We ran r2SCAN on WRh4Pt7 in P-1 and found that its bare plasma frequency ω_pl is 4.46 eV, its rms band velocity at the Fermi level is 3.07 ×10⁵ m/s, its bulk resistivity × electron mean free path is 8.36 ×10⁻¹⁶ Ω m², its min. plasma freq. is 3.90 eV, its maximum Drude plasma frequency is 5.25 eV and its ρλ product along the best axis is 6.46 ×10⁻¹⁶ Ω m².
We ran r2SCAN on GaPdZr in P63/mmc and found that its bare plasma frequency ω_pl is 3.73 eV, its rms band velocity at the Fermi level is 4.40 ×10⁵ m/s, its bulk resistivity × electron mean free path is 17.2 ×10⁻¹⁶ Ω m², its min. plasma freq. is 3.37 eV, its maximum Drude plasma frequency is 4.35 eV and its ρλ product along the best axis is 11.7 ×10⁻¹⁶ Ω m².
When SrSb3Te6 in P21/m is calculated with r2SCAN+rVV10, the bare plasma frequency ω_pl is 1.46 eV, the rms band velocity at the Fermi level is 2.77 ×10⁵ m/s, the bulk resistivity × electron mean free path is 68.0 ×10⁻¹⁶ Ω m², the min. plasma freq. is 0.78 eV, the maximum Drude plasma frequency is 2.15 eV and the ρλ product along the best axis is 33.0 ×10⁻¹⁶ Ω m².
We ran r2SCAN on ScMnZn4 in F-43m and found that its bare plasma frequency ω_pl is 2.69 eV, its rms band velocity at the Fermi level is 3.16 ×10⁵ m/s and its bulk resistivity × electron mean free path is 22.7 ×10⁻¹⁶ Ω m².
When MgZr2Al3 in R-3m is calculated with r2SCAN, the bare plasma frequency ω_pl is 2.71 eV, the rms band velocity at the Fermi level is 3.43 ×10⁵ m/s, the bulk resistivity × electron mean free path is 23.9 ×10⁻¹⁶ Ω m², the min. plasma freq. is 2.50 eV, the maximum Drude plasma frequency is 2.81 eV and the ρλ product along the best axis is 22.6 ×10⁻¹⁶ Ω m².
We ran r2SCAN on Sn2Au2La in I4/mmm and found that its bare plasma frequency ω_pl is 4.77 eV, its rms band velocity at the Fermi level is 8.13 ×10⁵ m/s, its bulk resistivity × electron mean free path is 19.4 ×10⁻¹⁶ Ω m², its min. plasma freq. is 1.97 eV, its maximum Drude plasma frequency is 5.68 eV and its ρλ product along the best axis is 14.1 ×10⁻¹⁶ Ω m².
We ran r2SCAN on ZnMoV2 in P4/mmm and found that its bare plasma frequency ω_pl is 2.93 eV, its rms band velocity at the Fermi level is 3.75 ×10⁵ m/s, its bulk resistivity × electron mean free path is 22.9 ×10⁻¹⁶ Ω m², its min. plasma freq. is 2.60 eV, its maximum Drude plasma frequency is 3.08 eV and its ρλ product along the best axis is 19.9 ×10⁻¹⁶ Ω m².
When SnAl2La8 in Immm is calculated with r2SCAN, the bare plasma frequency ω_pl is 2.31 eV, the rms band velocity at the Fermi level is 2.49 ×10⁵ m/s, the bulk resistivity × electron mean free path is 25.2 ×10⁻¹⁶ Ω m², the min. plasma freq. is 2.27 eV, the maximum Drude plasma frequency is 2.34 eV and the ρλ product along the best axis is 24.8 ×10⁻¹⁶ Ω m².
We ran r2SCAN+rVV10 on PdPt3Te8 in C2/m and found that its bare plasma frequency ω_pl is 3.87 eV, its rms band velocity at the Fermi level is 5.78 ×10⁵ m/s, its bulk resistivity × electron mean free path is 21.0 ×10⁻¹⁶ Ω m², its min. plasma freq. is 3.54 eV, its maximum Drude plasma frequency is 4.12 eV and its ρλ product along the best axis is 20.1 ×10⁻¹⁶ Ω m².
We ran r2SCAN on Al2AgMg3Y3 in P-62m and found that its bare plasma frequency ω_pl is 3.03 eV, its rms band velocity at the Fermi level is 4.52 ×10⁵ m/s, its bulk resistivity × electron mean free path is 26.2 ×10⁻¹⁶ Ω m², its min. plasma freq. is 1.88 eV, its maximum Drude plasma frequency is 4.52 eV and its ρλ product along the best axis is 11.5 ×10⁻¹⁶ Ω m².
When InCu2Ba in R-3m is calculated with r2SCAN, the bare plasma frequency ω_pl is 4.97 eV, the rms band velocity at the Fermi level is 6.82 ×10⁵ m/s, the bulk resistivity × electron mean free path is 15.3 ×10⁻¹⁶ Ω m², the min. plasma freq. is 2.13 eV, the maximum Drude plasma frequency is 5.90 eV and the ρλ product along the best axis is 11.3 ×10⁻¹⁶ Ω m².
When Sr2PdAu3Sn4 in P-4m2 is calculated with r2SCAN, the bare plasma frequency ω_pl is 5.03 eV, the rms band velocity at the Fermi level is 7.42 ×10⁵ m/s, the bulk resistivity × electron mean free path is 15.1 ×10⁻¹⁶ Ω m², the min. plasma freq. is 3.89 eV, the maximum Drude plasma frequency is 5.52 eV and the ρλ product along the best axis is 12.5 ×10⁻¹⁶ Ω m².
We ran r2SCAN on PtRh2Fe in P4/mmm and found that its bare plasma frequency ω_pl is 5.97 eV, its rms band velocity at the Fermi level is 5.74 ×10⁵ m/s, its bulk resistivity × electron mean free path is 8.75 ×10⁻¹⁶ Ω m², its min. plasma freq. is 5.95 eV, its maximum Drude plasma frequency is 6.01 eV and its ρλ product along the best axis is 8.69 ×10⁻¹⁶ Ω m².
We ran r2SCAN on Ru4MnV3 in R-3m and found that its bare plasma frequency ω_pl is 2.52 eV, its rms band velocity at the Fermi level is 2.40 ×10⁵ m/s, its bulk resistivity × electron mean free path is 22.2 ×10⁻¹⁶ Ω m², its min. plasma freq. is 1.83 eV, its maximum Drude plasma frequency is 2.80 eV and its ρλ product along the best axis is 17.1 ×10⁻¹⁶ Ω m².
We ran r2SCAN on GaZnAu in F-43m and found that its bare plasma frequency ω_pl is 8.75 eV, its rms band velocity at the Fermi level is 12.9 ×10⁵ m/s and its bulk resistivity × electron mean free path is 8.49 ×10⁻¹⁶ Ω m².
We ran r2SCAN+rVV10 on BiSc4Sb3 in I4/mmm and found that its bare plasma frequency ω_pl is 2.52 eV, its rms band velocity at the Fermi level is 6.48 ×10⁵ m/s, its bulk resistivity × electron mean free path is 52.1 ×10⁻¹⁶ Ω m², its min. plasma freq. is 2.46 eV, its maximum Drude plasma frequency is 2.62 eV and its ρλ product along the best axis is 48.2 ×10⁻¹⁶ Ω m².
We ran r2SCAN+rVV10 on SnY2As in R-3m and found that its bare plasma frequency ω_pl is 3.80 eV, its rms band velocity at the Fermi level is 6.86 ×10⁵ m/s, its bulk resistivity × electron mean free path is 23.7 ×10⁻¹⁶ Ω m², its min. plasma freq. is 1.99 eV, its maximum Drude plasma frequency is 4.43 eV and its ρλ product along the best axis is 17.5 ×10⁻¹⁶ Ω m².
When Au2Pd2Mo in P-3m1 is calculated with r2SCAN, the bare plasma frequency ω_pl is 6.57 eV, the rms band velocity at the Fermi level is 5.34 ×10⁵ m/s, the bulk resistivity × electron mean free path is 7.90 ×10⁻¹⁶ Ω m², the min. plasma freq. is 4.69 eV, the maximum Drude plasma frequency is 7.33 eV and the ρλ product along the best axis is 6.13 ×10⁻¹⁶ Ω m².
When VMoB3 in Cmcm is calculated with r2SCAN, the bare plasma frequency ω_pl is 5.09 eV, the rms band velocity at the Fermi level is 5.15 ×10⁵ m/s, the bulk resistivity × electron mean free path is 10.3 ×10⁻¹⁶ Ω m², the min. plasma freq. is 3.61 eV, the maximum Drude plasma frequency is 6.10 eV and the ρλ product along the best axis is 7.46 ×10⁻¹⁶ Ω m².
When VNb2Sb in Ama2 is calculated with r2SCAN, the bare plasma frequency ω_pl is 1.93 eV, the rms band velocity at the Fermi level is 2.56 ×10⁵ m/s, the bulk resistivity × electron mean free path is 37.1 ×10⁻¹⁶ Ω m², the min. plasma freq. is 1.89 eV, the maximum Drude plasma frequency is 2.00 eV and the ρλ product along the best axis is 36.4 ×10⁻¹⁶ Ω m².
When Ta2CoP in Amm2 is calculated with r2SCAN, the bare plasma frequency ω_pl is 3.24 eV, the rms band velocity at the Fermi level is 2.71 ×10⁵ m/s, the bulk resistivity × electron mean free path is 13.7 ×10⁻¹⁶ Ω m², the min. plasma freq. is 2.76 eV, the maximum Drude plasma frequency is 3.50 eV and the ρλ product along the best axis is 11.2 ×10⁻¹⁶ Ω m².
We ran r2SCAN on RhBa3C4 in C2/m and found that its bare plasma frequency ω_pl is 2.40 eV, its rms band velocity at the Fermi level is 3.40 ×10⁵ m/s, its bulk resistivity × electron mean free path is 31.3 ×10⁻¹⁶ Ω m², its min. plasma freq. is 1.88 eV, its maximum Drude plasma frequency is 2.71 eV and its ρλ product along the best axis is 25.7 ×10⁻¹⁶ Ω m².
We ran r2SCAN on Au3Cu2Sr in P6/mmm and found that its bare plasma frequency ω_pl is 6.14 eV, its rms band velocity at the Fermi level is 7.75 ×10⁵ m/s, its bulk resistivity × electron mean free path is 11.3 ×10⁻¹⁶ Ω m², its min. plasma freq. is 5.69 eV, its maximum Drude plasma frequency is 6.96 eV and its ρλ product along the best axis is 8.78 ×10⁻¹⁶ Ω m².
When GaPt4MgSc2 in P4/mmm is calculated with r2SCAN, the bare plasma frequency ω_pl is 5.99 eV, the rms band velocity at the Fermi level is 7.94 ×10⁵ m/s, the bulk resistivity × electron mean free path is 11.5 ×10⁻¹⁶ Ω m², the min. plasma freq. is 2.11 eV, the maximum Drude plasma frequency is 7.19 eV and the ρλ product along the best axis is 8.08 ×10⁻¹⁶ Ω m².